H-type WSe2/MoSe2 heterobilayer with AbA/BaB stacking (bottom/top), sites lettered from the bottom, anions in capitals, strained to a common lattice by rev-vdW-DF2 (remark: not checked against measurements) → Δφ (electrostatic potential in vacuum, above minus below) -39.6 mV, interlayer shear mode frequency in the rigid-layer approximation 17.1 1/cm, interlayer breathing mode of rigid layers 29.0 1/cm